formula  system  theory  remark  O 1s XPS binding energy shift (initial-state approximation) referenced to the mean of all O sites in the defect-free film [eV]  initial-state O 1s core-level shift (CLS) from the same atom's binding energy in the pristine structure [eV]
amorphous InGaZnO4 generated with a cooling rate of 270 K/ps  O atom (bonded to 3 In and 1 Ga; 2.75 Å from the defect) at an O vacancy (charge 0; the missing O was bonded to 2 In and 2 Zn; nearest metals Zn at 1.7 Å, In at 1.9 Å, In at 2.1 Å, Zn at 2.6 Å and Zn at 3.2 Å)  DFT-r2SCAN  not checked against measurements; a learned potential made the glass; with the core hole its sign may differ  0.93  0.10